Calculated properties

formula  symmetry  case  method  E_vac − E_F [eV]
NbRuNiAl(110) slab  F4̄3m, No. 216  4.3 Å thin film  HSE06  4.2